First-principles data

compound	space group	method	result
Mg2MnI6	No. 162	r2SCAN+U+rVV10 shifted to the HSE06 gap	refractive index at 589 nm (across c) 2.17; refractive index at 589 nm (along c) 2.12
C4H3BF2LiNO4	No. 62	r2SCAN+rVV10 shifted to the HSE06 gap	refractive index at 589 nm (along a) 1.53; refractive index at 589 nm (along b) 1.46; refractive index at 589 nm (along c) 1.59
CsBiGeCl6	No. 149	r2SCAN+rVV10 shifted to the HSE06 gap	refractive index at 589 nm (across c) 1.94; refractive index at 589 nm (along c) 1.93
KAcPtO3	No. 12	r2SCAN shifted to the HSE06 gap	refractive index at 589 nm (at 6° from c) 2.11; refractive index at 589 nm (nearly perpendicular to the bc plane) 2.21; refractive index at 589 nm (along b) 2.35
Ta2VO6	No. 12	r2SCAN+U shifted to the HSE06 gap	refractive index at 589 nm (along b) 2.06; refractive index at 589 nm (nearly perpendicular to the ab plane) 2.15; refractive index at 589 nm (at 10° from a) 2.28
K3Ho3ZrSe8	No. 166	r2SCAN+rVV10 shifted to the HSE06 gap	refractive index at 589 nm (across c) 2.73; refractive index at 589 nm (along c) 2.38
příbramite (copper antimony diselenide)	No. 62	r2SCAN+rVV10 shifted to the HSE06 gap	refractive index at 589 nm (along a) 4.76; refractive index at 589 nm (along b) 5.61; refractive index at 589 nm (along c) 5.28
C32H30N6O6V2	No. 2	r2SCAN+rVV10 shifted to the HSE06 gap	refractive index at 589 nm (at 57° from c) 1.79; refractive index at 589 nm (at 31° from a) 1.87; refractive index at 589 nm (at 25° from b) 2.10